{"formula": "monoclinic HfO2", "case": "pair made of a substitutional calcium impurity at the hafnium site and copper at an interstitial site, charge +2, spin 1/2, about C1 symmetry, nucleus: Hf with 7 O at 2.04 to 2.23 Å, 2.1 Å from the atom with the most spin", "xc": "HSE", "remark": "the isotropic part lacks core polarization", "¹⁷⁷Hf HFC principal value Aii (lowest in magnitude) [MHz]": -13.5, "intermediate-magnitude principal value of the ¹⁷⁷Hf hyperfine tensor [MHz]": -14.0, "¹⁷⁷Hf HFC principal value Aii (greatest in magnitude) [MHz]": -15.6}
{"formula": "bare InAs(110)", "case": "etch step CH2F2(g) → CH2F (on 1 As) + F (on 1 In) (CH2F2 breaking its C-F bond), 1.57 nm² cell", "xc": "RPBE//r2SCAN+rVV10", "remark": "not checked against measurements", "E_act (adsorbed reactants → TS) [eV]": 1.09, "barrier height relative to the separated reactants [eV]": 1.15, "reverse barrier [eV]": 1.40, "overall energy barrier (largest rise from any state to a later one) [eV]": 1.15}
{"formula": "clean Si(100) (p(2×2), buckled dimers)", "case": "one impact of a neutral 50 eV Ar atom, 0° incidence, line of flight 1.31 Å from Si located 0.7 Å under the top and 0.90 Å from Si located 1.4 Å under the top, surface temperature 0 K, depths relative to the host's highest atom, below positive", "xc": "r2SCAN molecular dynamics", "remark": "one trajectory, not a mean", "kinetic energy of the impinging particle at a simulation time of 24.4 fs [eV]": 16.05, "kinetic energy of the impinging particle at a simulation time of 33.5 fs [eV]": 4.10, "kinetic energy of the impinging particle at a simulation time of 91.1 fs [eV]": 0.81, "kinetic energy of the impinging particle at a simulation time of 193.7 fs [eV]": 1.22, "kinetic energy of the impinging particle at a simulation time of 244.7 fs [eV]": 1.51, "kinetic energy of the impinging particle at a simulation time of 307.7 fs [eV]": 2.00}
{"formula": "lone Au adatom on stepped Ag(111) at the B step (triangular microfacet)", "xc": "r2SCAN+rVV10", "closest Ag contact distance at the base of the step [Å]": 2.71, "qB at the foot of the step [e]": -0.35, "absolute Hirshfeld spin magnetic moment at the base of the step [Bohr magnetons]": 0.00}
{"formula": "gaseous TaHF", "case": "name: fluorohydridotantalum", "xc": "binary-encounter-Bethe (BEB) theory on G0W0 levels//ωB97X-D3(BJ)", "remark": "not checked against measurements; a ground state's spin is unsure", "Maxwellian electron-impact ionization rate coefficient at Te = 2 eV [m³/s]": 7.3e-16, "Maxwellian electron-impact ionization rate coefficient at Te = 3 eV [m³/s]": 4e-15, "Maxwellian electron-impact ionization rate coefficient at Te = 5 eV [m³/s]": 1.8e-14, "Maxwellian electron-impact ionization rate coefficient at Te = 10 eV [m³/s]": 7e-14}
{"formula": "single W interstitial in borosilicate glass containing four B per 15 Si atoms", "case": "charge state +2, EF at midgap, averaged over the lowest-energy site of each cell", "xc": "r2SCAN+rVV10 on r2SCAN geometries", "remark": "not checked against measurements; the glass is a bond-switching model", "E_sol vs. bulk W [eV]": 7.33, "formation energy with μ_W set to the energy of an isolated W atom [eV]": -1.03}
{"formula": "substitutional Zn on one Si site 5.6 Å below the Si-terminated ZrSi2(021) surface", "case": "axis convention c < a < b", "xc": "rev-vdW-DF2", "remark": "this method missed its lab check on pure metals", "E_f(Zn_Si) with respect to solid Zn and Si [eV]": 0.72}
{"formula": "c-BN", "case": "nitrogen self-interstitial, 0 charge state, slightly distorted D2d structure with true D2 symmetry", "xc": "RPBE at r2SCAN's lattice", "N-N bond distance at the defect site [Å]": 1.275}
{"formula": "α-Al2O3", "sg": "R-3c", "case": "substitutional bismuth impurity at the aluminum site, overall spin moment 1 μB when the defect charge is -1, 0 μB when it is -2", "xc": "r2SCAN + one-dimensional multiphonon theory with HSE06 coupling", "remark": "such values missed their lab check badly, and real capture can be far faster", "direct nonradiative multiphonon electron capture cross section at T = 300 K, initial charge state -1 [cm²]": 1.3e-19}
{"formula": "ZrO2 (polar orthorhombic Pca2₁) doped with Ga on 6.25% of the cation sublattice and charge-balanced by vacancies on 1.56% of O sites", "case": "lattice-matched to the polar phase's (001) plane under 0% biaxial strain, own minimum-energy orientation, cation disorder from a single Zr30Ga2O63 SQS", "xc": "HSE06 on r2SCAN+rVV10 geometries", "remark": "not checked against measurements", "shift of the highest occupied level from its position in the polar Pca2_1 film, using anion alignment [eV]": 0.00, "CBO with respect to the polar Pca21 film, aligned at the anions [eV]": 0.00}
{"formula": "wurtzite GaN", "sg": "P63mc", "case": "Os on Ga's site, charge 0, spin 1/2, about Cs symmetry, nucleus: Ga with 4 N at 1.93 to 1.95 Å, 3.13 Å from the atom with the most spin, mean of 2 alike", "xc": "PBEsol on HSE06 geometries", "remark": "the sign means little, as η is near 1", "⁶⁹Ga quadrupole coupling constant [MHz]": -6.35}
{"formula": "perovskite SrZrO3 with 2 K for Sr and 1 O vacancy per 8 formula units", "case": "configuration: lowest-energy found, stress: none, space group: Pm, axes: pseudocubic (a ≤ b ≤ c)", "xc": "LDA", "remark": "not checked against measurements", "lattice parameter along the a axis [Å]": 4.065, "unit cell parameter b [Å]": 4.067, "lattice parameter c [Å]": 4.069, "volume per formula unit [Å3]": 67.26, "mean octahedron–anion–octahedron bond angle [deg]": 158.8, "largest absolute difference between a cell angle and 90° [deg]": 0.2}
{"formula": "amorphous In-Ga-Zn-O (In:Ga:Zn = 3:1:2)", "case": "O atom (of those within 4 Å) whose 1s level changes most at an O vacancy holding one H (charge -1; with two electrons trapped on metals)", "xc": "HSE06 ΔSCF on r2SCAN geometries", "remark": "not checked against measurements; a learned potential made the glass; without the cell's charged background, about 0.2 eV higher per unit of positive charge; most sites may ionize in a larger cell; some sites aren't minima in HSE06; some sites include a lasting rearrangement of the glass; most sites are probably less stable than at charge +1", "O 1s ⟨ΔEb⟩ over 22 sites (zero at the mean O binding energy of the film without defects) [eV]": -0.41, "ΔBE(O 1s) relative to the O mean in the defect-free film (min of 22 sites) [eV]": -1.01, "ΔBE(O 1s) relative to the O mean in the defect-free film (max of 22 sites) [eV]": 0.71, "mean O 1s binding-energy shift of the 4 sites coordinated by 2 In and 1 Ga, referenced to the mean for O in the defect-free film [eV]": -0.06, "ΔEB(O 1s) relative to the O average in the defect-free film (mean of the 3 sites coordinated to 2 In, 1 Ga and 1 Zn) [eV]": -0.20, "mean O 1s binding-energy shift of the 3 sites coordinated by 2 In and 1 Zn, referenced to the mean for O in the defect-free film [eV]": -0.82}
{"formula": "amorphous In-Ga-Zn-O (In:Ga:Zn = 2:1:1)", "case": "Zn atom (bonded to 4 O; 3.96 Å from the defect) at an O vacancy with one H 2.2 Å away (charge -1; as H on metal; the missing O was bonded to 1 In and 2 Ga; the metals nearest to the vacant site are Ga at 1.0 Å, Ga at 1.8 Å, In at 2.7 Å, In at 3.0 Å and Zn at 3.4 Å)", "xc": "HSE06 on r2SCAN geometries", "remark": "such values missed their lab check; a learned potential made the glass; metals trap two of the electrons, and in HSE06 such forms are almost never as stable as charge +1; the sign means little, as η is near 1", "QCC C_Q for Zn-67 [MHz]": -20.4}
{"formula": "F-covered AlN(0001) (3 F per 4 topmost Al)", "case": "Cl atom (bonded to B, and to Al of the surface; one of 2 alike) of intact adsorbed BCl3, surface coverage 1.00 nm⁻²", "xc": "r2SCAN ΔSCF on r2SCAN+rVV10 geometries", "remark": "its lab check passed, but had no case like this; the slab has an unscreened polarization field; the slab's own field lowers the top's lines by roughly 0.55 eV against the substrate's; a bond of the surface opens", "Cl 2p3/2 core ionization energy (relative to the vacuum level of the surface with no adsorbate, calibrated using one experimental peak) [eV]": 206.59}
{"formula": "substitutional La_Si in an a-HfO2/a-SiO2 stack between TiN(001) electrodes with an O excess of 1.7 nm⁻²", "case": "3.5 Å from the electrode's outer plane at interface 2 (with the amorphous SiO2), in the amorphous SiO2, at a site bonded to 4 O, 8.6×10¹³ per cm²", "xc": "LAK", "remark": "one site in one model; the defect moves or rebonds away from this site; includes another atom's leaving its site; not checked against measurements", "formation energy at the electrode's Fermi level (against double hcp La and Si) [eV]": -1.79}
{"formula": "bare rutile SnO2(110)", "case": "ordered monolayer of the alcohol C4H10O (R-OH → RO* + H*, R = butyl, H* on a surface anion), coverage 2.33 molecules nm⁻², 1 per surface cell", "xc": "rev-vdW-DF2", "remark": "this kind of calculation missed its lab check; sensitive to the slab's thickness", "film thickness from the topmost atom of the uncoated substrate to the topmost atom of the monolayer, ignoring hydrogen [Å]": 2.6}
{"formula": "HfZrO4", "sg": "Pc", "case": "Y on Zr's site next to interstitial H, net spin 0 μB at charge 0 and 1 μB at charge -1", "xc": "HISS", "remark": "one charge is never the lowest (negative U)", "generalized coordinate change ΔQ, charge states 0/-1 [amu^½ Å]": 1.81, "largest atom displacement on changing charge state, 0/-1 [Å]": 0.44}
{"formula": "monoclinic ZrO2", "case": "carbon at an interstitial site, net spin moment: 0 μB for charge +4, 1 μB for charge +3, metastable defect configuration for charge +3", "xc": "HISS", "remark": "one charge is never the lowest (negative U); the host also self-traps holes; such values missed their lab check", "classical (Franck-Condon) emission energy for radiative hole capture at charge +3 [eV]": 1.39, "vertical photoionization energy for hole emission from charge state +4 [eV]": 5.39}
{"formula": "beta-Si3N4", "sg": "P63/m", "case": "pair made of a substitutional aluminum impurity at the silicon site and a substitutional oxygen impurity at the nitrogen site, charge-state-specific ground-state geometry", "xc": "HSE", "remark": "not checked against measurements", "formation energy relative to the unstrained crystal at -1.5% hydrostatic volume strain, defect charge 0 [meV]": 63, "formation energy relative to the unstrained crystal at +1.5% hydrostatic volume strain, defect charge 0 [meV]": -65, "formation energy at -2% (001) biaxial strain relative to the unstrained crystal, q = 0 [meV]": 55, "formation energy at +2% (001) biaxial strain relative to the unstrained crystal, q = 0 [meV]": -99, "E_form(ε = -1%) − E_form(ε = 0), uniaxial σ ∥ [100], q = 0, lowest-energy orientation [meV]": -9, "E_form(ε = +1%) − E_form(ε = 0), uniaxial σ ∥ [100], q = 0, lowest-energy orientation [meV]": -30}
{"formula": "the reaction CH3CH2I* → CH3CHI* + H* on Ir(111) precovered with 3.1 acac per nm²", "case": "1.61 nm² cell, acac: acetylacetonate", "xc": "harmonic transition-state theory on optB88-vdW//rev-vdW-DF2", "remark": "the same calculation in rev-vdW-DF2 missed its lab check on clean surfaces' barriers; the layer rearranges into a higher form than its reference, and a lower one may exist; the layer rearranges into a lower form than its reference; the layer has a lower arrangement that the search missed; the search may have missed a lower arrangement of the layer", "log10 of the reverse rate coefficient in s⁻¹ per surface site at 300 °C, for unit coverages of the reacting species": 2.6}
{"formula": "tetragonal (P42/nmc) Hf0.5Zr0.5O2:Ba with Ba at a cation-site fraction of 3.12% and compensating V_O at an O-site fraction of 1.56%", "case": "lattice-matched to the polar phase's (001) plane under -3% biaxial strain, own minimum-energy orientation, cation disorder from a single Zr16Hf15BaO63 SQS", "xc": "HSE06 on r2SCAN+rVV10 geometries", "remark": "the same calculation in r2SCAN+rVV10 missed its lab check; the tetragonal cell is distorted, and is tetragonal only on average", "energy difference from the polar Pca2_1 film, E − E_film(Pca2_1) [meV per formula unit]": 9.4}
{"formula": "cubic Y2O3", "sg": "Ia-3", "case": "N on O's site, net spin 1 μB at charge +2 and 0 μB at charge +1", "xc": "r²SCAN", "remark": "one charge is never the lowest (negative U); the spin is unsure; such energies were too low in their lab check", "vertical luminescence energy for conduction-band electron capture, initial defect charge +2 [eV]": 2.23, "vertical optical ionization energy, electron to the conduction band, initial charge state +1 [eV]": 4.65}
{"formula": "ZnO", "case": "pair made of a substitutional gallium impurity at the zinc site and a substitutional nitrogen impurity at the oxygen site, charge 0, Cs symmetry, local vibrational mode: the highest of 4, mainly a stretch of Ga-N", "xc": "PBEsol at r2SCAN's lattice", "remark": "its lab check passed, but had no case like this", "harmonic frequency [cm⁻¹]": 709}